Computed values

compound, space group, system, theory, remark, result
Pb2FeNbO6, "P4/mmm, tetragonal", "ε_[001] = -2%, uniaxial", PBE, not the ground state, strain averaged over the two transverse directions 0.473 %
ordered ZnS0.5Se0.5, "P3m1, trigonal", "(0001) biaxial strain, ε = -0.5%", r²SCAN, -, lowest ω_opt(Γ) (< 0 if imaginary) 62.50 cm-1
NaMgBi, "P4/nmm, tetragonal", -, HSE06, -, calculated Eg 0.71 eV
RuCo3Si8, "R-3m, rhombohedral", "(0001) biaxial strain, ε = +1.2%", r²SCAN, -, ε⊥ (normal to the (0001) plane) -1.002 %